First-principles data

## rhombohedral Al2CaP2 [R-3m]
HSE06 hybrid DFT results
calculated electronic band gap: 0.83 eV